Calculated properties

Task: estimate the RPBE//rev-vdW-DF2 result for the surface step Si3H8* → SiH3SiH2* + SiH3* on Si-terminated tetragonal MoSi2(112) with a preadsorbed CO coverage of 9.7 nm⁻² (in-plane cell area 1.24 nm²) (remark: the layer has a lower arrangement that the search missed; the surface itself rearranges; counts from the reactant's rearranged layer; may include a further rebuilding of the surface; only an estimate, as no saddle converged; it binds differently on the clean surface).
Answer: change in apparent activation energy relative to the clean surface, both measured from the gas phase 2.36 eV

Task: estimate the r2SCAN+rVV10//rev-vdW-DF2 result for O abstraction from HCOOH* forming CHOH* and O* on Ir(211) functionalized with 1.6 acac per nm² (1.82 nm² cell, acac: acetylacetonate) (remark: the same calculation in rev-vdW-DF2 missed its lab check on clean surfaces' barriers; the layer has a lower arrangement that the search missed; counts from the reactant's rearranged layer; the top may be too high, as its layer is in a higher form than the reactant's; the search may have missed a lower arrangement of the layer; the clean surface's cell may differ in width).
Answer: change in apparent activation energy relative to the clean surface, both measured from the gas phase 0.24 eV

Task: estimate the rev-vdW-DF2 result for the elementary step H2* → 2 H* on the Al/Ni-terminated (110) surface of NiAl bearing 8.5 preadsorbed CH3 per nm² (in-plane cell area 0.94 nm²) (remark: this method missed its lab check on clean surfaces' barriers; DFT didn't follow the whole path; it binds differently on the clean surface).
Answer: change in apparent activation energy relative to the clean surface, both measured from the gas phase 0.67 eV

Task: estimate the optB88-vdW//rev-vdW-DF2 result for the elementary step CH3CH(CH3)OH* ⟶ CH3CH(CH3)O* + H* on a Rh(111) surface precovered with hexafluoroacetylacetonate at 1.3 nm⁻² (1.57 nm² cell, hfac: hexafluoroacetylacetonate) (remark: the same calculation in rev-vdW-DF2 missed its lab check on clean surfaces' barriers; the barrier may be too high, as the path starts above the reactants' lowest state; the clean surface's cell may differ in width).
Answer: change in apparent activation energy relative to the clean surface, both measured from the gas phase -0.20 eV

Q: What does RPBE//rev-vdW-DF2 give for the reaction CH3* → CH2* + H* on Al-terminated γ-TiAl(110) precovered with 10.2 CH3 per nm² (1.37 nm² cell) (remark: the layer has a lower arrangement that the search missed; the surface itself rearranges; counts from the reactant's rearranged layer; the top may be too high, as its layer is in a higher form than the reactant's; may include a further rebuilding of the surface)?
A: The change in apparent activation energy relative to the clean surface, both measured from the gas phase is 0.30 eV.

Q: What does rev-vdW-DF2 give for SiH2I2(ad) → SiHI2(ad) + H(ad) on RuSi(110) (CsCl prototype, Ru/Si-terminated) with CO precoverage 6.2 nm⁻² (in-plane cell area 0.97 nm²) (remark: this method missed its lab check on clean surfaces' barriers; the clean surface's value is doubtful)?
A: The change in apparent activation energy relative to the clean surface, both measured from the gas phase is 1.11 eV.

Q: What does RPBE//rev-vdW-DF2 give for the reaction Al(CH3)2Cl* → Al(CH3)2* + Cl* on Al-terminated θ-CuAl2(001) precovered with 2.2 Me-amd per nm² (1.83 nm² cell, Me-amd: N,N'-dimethylacetamidinate) (remark: the layer has a lower arrangement that the search missed; counts from the reactant's rearranged layer; the top may be too high, as its layer is in a higher form than the reactant's; the clean surface's cell may differ in width)?
A: The change in apparent activation energy relative to the clean surface, both measured from the gas phase is 0.68 eV.

Task: estimate the rev-vdW-DF2 result for AlH(CH3)2* dissociation to Al(CH3)2* + H* on the (110) face of Al-terminated Al3Ta carrying 8.6 CH3O per nm² (in-plane cell area 1.4 nm²) (remark: this method missed its lab check on clean surfaces' barriers; the layer has a lower arrangement that the search missed; the surface itself rearranges; the layer rearranges into a higher form than its reference, and a lower one may exist; the barrier may be too low, as DFT didn't follow the whole path; it binds differently on the clean surface).
Answer: change in apparent activation energy relative to the clean surface, both measured from the gas phase 1.24 eV